Calculated properties

At the DFT (r2SCAN) level, LaRh3PtB [P6/mmm] shows a La 5d projected DOS at the Fermi level (states/eV per La atom) of 0.35, a La 4f projected DOS at the Fermi level (states/eV per La atom) of 0.064, a Rh 4d projected DOS at the Fermi level (states/eV per Rh atom) of 0.91, a Pt 5d projected DOS at the Fermi level (states/eV per Pt atom) of 0.84 and a B 2p projected DOS at the Fermi level (states/eV per B atom) of 0.33.
At the DFT (r2SCAN) level, LaPt2AlSi [P4/nmm] shows a La 5d projected DOS at the Fermi level (states/eV per La atom) of 0.82, a La 4f projected DOS at the Fermi level (states/eV per La atom) of 0.086, a Pt 5d projected DOS at the Fermi level (states/eV per Pt atom) of 0.35, an Al 3p projected DOS at the Fermi level (states/eV per Al atom) of 0.59 and a Si 3p projected DOS at the Fermi level (states/eV per Si atom) of 0.47.
At the DFT (r2SCAN) level, Ba2AuZn7 [P-4m2] shows a Ba 5d projected DOS at the Fermi level (states/eV per Ba atom) of 1.11, an Au 5d projected DOS at the Fermi level (states/eV per Au atom) of 0.058 and a Zn 3d projected DOS at the Fermi level (states/eV per Zn atom) of 0.006.
According to DFT (r2SCAN), Fe3NiAl4 [P4/mmm] has a Fe 3d projected DOS at the Fermi level (states/eV per Fe atom) of 0.45, a Ni 3d projected DOS at the Fermi level (states/eV per Ni atom) of 0.32 and an Al 3p projected DOS at the Fermi level (states/eV per Al atom) of 0.13.
At the DFT (r2SCAN) level, Ag3Au8Zn2 [Cmmm] shows an Ag 4d projected DOS at the Fermi level (states/eV per Ag atom) of 0.035, an Au 5d projected DOS at the Fermi level (states/eV per Au atom) of 0.050 and a Zn 3d projected DOS at the Fermi level (states/eV per Zn atom) of 0.005.
At the DFT (r2SCAN) level, ScTa2Ru5B2 [Cmmm] shows a Sc 3d projected DOS at the Fermi level (states/eV per Sc atom) of 0.28, a Ta 5d projected DOS at the Fermi level (states/eV per Ta atom) of 0.30, a Ru 4d projected DOS at the Fermi level (states/eV per Ru atom) of 0.35 and a B 2p projected DOS at the Fermi level (states/eV per B atom) of 0.13.
At the DFT (r2SCAN) level, Ir3GaAl2 [P4/mmm] shows an Ir 5d projected DOS at the Fermi level (states/eV per Ir atom) of 0.33, a Ga 4s projected DOS at the Fermi level (states/eV per Ga atom) of 0.025, a Ga 4p projected DOS at the Fermi level (states/eV per Ga atom) of 0.083 and an Al 3p projected DOS at the Fermi level (states/eV per Al atom) of 0.069.
At the DFT (r2SCAN) level, ZrTi2Co3 [P4/mmm] shows a Zr 4d projected DOS at the Fermi level (states/eV per Zr atom) of 0.90, a Ti 3d projected DOS at the Fermi level (states/eV per Ti atom) of 0.60 and a Co 3d projected DOS at the Fermi level (states/eV per Co atom) of 0.20.
According to DFT (r2SCAN), ZnIn4Ga5 [C2] has a Zn 3d projected DOS at the Fermi level (states/eV per Zn atom) of 0.015, an In 5s projected DOS at the Fermi level (states/eV per In atom) of 0.11, an In 5p projected DOS at the Fermi level (states/eV per In atom) of 0.32, a Ga 4s projected DOS at the Fermi level (states/eV per Ga atom) of 0.083 and a Ga 4p projected DOS at the Fermi level (states/eV per Ga atom) of 0.36.
According to r2SCAN+U, SrLa3Cr4O12 [Cm] has a Sr 4d projected DOS at the Fermi level (states/eV per Sr atom) of 0.029, a La 5d projected DOS at the Fermi level (states/eV per La atom) of 0.045, a La 4f projected DOS at the Fermi level (states/eV per La atom) of 0.009, a Cr 3d projected DOS at the Fermi level (states/eV per Cr atom) of 0.64 and an O 2p projected DOS at the Fermi level (states/eV per O atom) of 0.12.
According to r2SCAN+U+rVV10, Rb2CrSnBr6 [I4/mmm] has a Cr 3d projected DOS at the Fermi level (states/eV per Cr atom) of 0.81, a Sn 5s projected DOS at the Fermi level (states/eV per Sn atom) of 0.056, a Sn 5p projected DOS at the Fermi level (states/eV per Sn atom) of 0.16 and a Br 4p projected DOS at the Fermi level (states/eV per Br atom) of 0.049.
At the DFT (r2SCAN) level, ScO [R-3m] shows a Sc 3d projected DOS at the Fermi level (states/eV per Sc atom) of 0.29 and an O 2p projected DOS at the Fermi level (states/eV per O atom) of 0.012.
According to DFT (r2SCAN), ZrFeCoP2 [I-4m2] has a Zr 4d projected DOS at the Fermi level (states/eV per Zr atom) of 0.52, a Fe 3d projected DOS at the Fermi level (states/eV per Fe atom) of 0.76, a Co 3d projected DOS at the Fermi level (states/eV per Co atom) of 0.64 and a P 3p projected DOS at the Fermi level (states/eV per P atom) of 0.13.
According to DFT (r2SCAN), Ni4Zn5 [I4/mmm] has a Ni 3d projected DOS at the Fermi level (states/eV per Ni atom) of 0.76 and a Zn 3d projected DOS at the Fermi level (states/eV per Zn atom) of 0.010.
At the r2SCAN+rVV10 level, PuTe3 [Cmcm] shows a Pu 6d projected DOS at the Fermi level (states/eV per Pu atom) of 0.043, a Pu 5f projected DOS at the Fermi level (states/eV per Pu atom) of 0.75, a Te 5s projected DOS at the Fermi level (states/eV per Te atom) of 0.019 and a Te 5p projected DOS at the Fermi level (states/eV per Te atom) of 0.24.
According to DFT (r2SCAN), La2CoCu3 [Pmm2] has a La 5d projected DOS at the Fermi level (states/eV per La atom) of 0.94, a La 4f projected DOS at the Fermi level (states/eV per La atom) of 0.087, a Co 3d projected DOS at the Fermi level (states/eV per Co atom) of 0.48 and a Cu 3d projected DOS at the Fermi level (states/eV per Cu atom) of 0.075.
At the r2SCAN+rVV10 level, RbPu3I8 [R-3m] shows a Pu 6d projected DOS at the Fermi level (states/eV per Pu atom) of 0.094, a Pu 5f projected DOS at the Fermi level (states/eV per Pu atom) of 4.33 and an I 5p projected DOS at the Fermi level (states/eV per I atom) of 0.051.
According to DFT (r2SCAN), Fe3Sn2S2 [R-3m] has a Fe 3d projected DOS at the Fermi level (states/eV per Fe atom) of 0.73, a Sn 5s projected DOS at the Fermi level (states/eV per Sn atom) of 0.024, a Sn 5p projected DOS at the Fermi level (states/eV per Sn atom) of 0.21 and a S 3p projected DOS at the Fermi level (states/eV per S atom) of 0.15.
At the DFT (r2SCAN) level, AgGa5Al4 [C2/m] shows an Ag 4d projected DOS at the Fermi level (states/eV per Ag atom) of 0.067, a Ga 4s projected DOS at the Fermi level (states/eV per Ga atom) of 0.091, a Ga 4p projected DOS at the Fermi level (states/eV per Ga atom) of 0.27 and an Al 3p projected DOS at the Fermi level (states/eV per Al atom) of 0.20.
At the DFT (r2SCAN) level, Nb4Ir5In [P4/mmm] shows a Nb 4d projected DOS at the Fermi level (states/eV per Nb atom) of 0.98, an Ir 5d projected DOS at the Fermi level (states/eV per Ir atom) of 0.43, an In 5s projected DOS at the Fermi level (states/eV per In atom) of 0.027 and an In 5p projected DOS at the Fermi level (states/eV per In atom) of 0.12.
At the DFT (r2SCAN) level, CaAu5In2 [Immm] shows a Ca 3d projected DOS at the Fermi level (states/eV per Ca atom) of 0.25, an Au 5d projected DOS at the Fermi level (states/eV per Au atom) of 0.065, an In 5s projected DOS at the Fermi level (states/eV per In atom) of 0.13 and an In 5p projected DOS at the Fermi level (states/eV per In atom) of 0.39.
At the DFT (r2SCAN) level, CaFe3Si2 [P63/mmc] shows a Ca 3d projected DOS at the Fermi level (states/eV per Ca atom) of 0.29, a Fe 3d projected DOS at the Fermi level (states/eV per Fe atom) of 0.59 and a Si 3p projected DOS at the Fermi level (states/eV per Si atom) of 0.22.
At the DFT (r2SCAN) level, Mg3Rh2Ag3 [P-62m] shows a Rh 4d projected DOS at the Fermi level (states/eV per Rh atom) of 0.42 and an Ag 4d projected DOS at the Fermi level (states/eV per Ag atom) of 0.045.
At the DFT (r2SCAN) level, La2Au3 [R-3m] shows a La 5d projected DOS at the Fermi level (states/eV per La atom) of 1.29, a La 4f projected DOS at the Fermi level (states/eV per La atom) of 0.16 and an Au 5d projected DOS at the Fermi level (states/eV per Au atom) of 0.061.
According to DFT (r2SCAN), Ca2Ru2B2C [C2/m] has a Ca 3d projected DOS at the Fermi level (states/eV per Ca atom) of 0.45, a Ru 4d projected DOS at the Fermi level (states/eV per Ru atom) of 0.83, a B 2p projected DOS at the Fermi level (states/eV per B atom) of 0.35 and a C 2p projected DOS at the Fermi level (states/eV per C atom) of 0.26.
At the r2SCAN+rVV10 level, SrC18 [P-62m] shows a Sr 4d projected DOS at the Fermi level (states/eV per Sr atom) of 0.56 and a C 2p projected DOS at the Fermi level (states/eV per C atom) of 0.086.
According to DFT (r2SCAN), Zr6C4P [Cmcm] has a Zr 4d projected DOS at the Fermi level (states/eV per Zr atom) of 0.28, a C 2p projected DOS at the Fermi level (states/eV per C atom) of 0.050 and a P 3p projected DOS at the Fermi level (states/eV per P atom) of 0.032.
According to DFT (r2SCAN), La2Pt4AgSn3 [P-4m2] has a La 5d projected DOS at the Fermi level (states/eV per La atom) of 0.74, a La 4f projected DOS at the Fermi level (states/eV per La atom) of 0.088, a Pt 5d projected DOS at the Fermi level (states/eV per Pt atom) of 0.30, an Ag 4d projected DOS at the Fermi level (states/eV per Ag atom) of 0.075, a Sn 5s projected DOS at the Fermi level (states/eV per Sn atom) of 0.036 and a Sn 5p projected DOS at the Fermi level (states/eV per Sn atom) of 0.51.
According to DFT (r2SCAN), Mn2WGa [Fm-3m] has a Mn 3d projected DOS at the Fermi level (states/eV per Mn atom) of 0.42, a W 5d projected DOS at the Fermi level (states/eV per W atom) of 0.39, a Ga 4s projected DOS at the Fermi level (states/eV per Ga atom) of 0.034 and a Ga 4p projected DOS at the Fermi level (states/eV per Ga atom) of 0.13.
At the DFT (r2SCAN) level, Ca2YAg2 [P4/mbm] shows a Ca 3d projected DOS at the Fermi level (states/eV per Ca atom) of 0.32, an Y 4d projected DOS at the Fermi level (states/eV per Y atom) of 1.06 and an Ag 4d projected DOS at the Fermi level (states/eV per Ag atom) of 0.025.
According to DFT (r2SCAN), ScMo3B4 [Amm2] has a Sc 3d projected DOS at the Fermi level (states/eV per Sc atom) of 0.30, a Mo 4d projected DOS at the Fermi level (states/eV per Mo atom) of 0.70 and a B 2p projected DOS at the Fermi level (states/eV per B atom) of 0.086.
At the r2SCAN+rVV10 level, GeSe2F5 [C2/m] shows a Ge 4s projected DOS at the Fermi level (states/eV per Ge atom) of 0.00, a Ge 4p projected DOS at the Fermi level (states/eV per Ge atom) of 0.001, a Se 4p projected DOS at the Fermi level (states/eV per Se atom) of 0.45 and a F 2p projected DOS at the Fermi level (states/eV per F atom) of 0.007.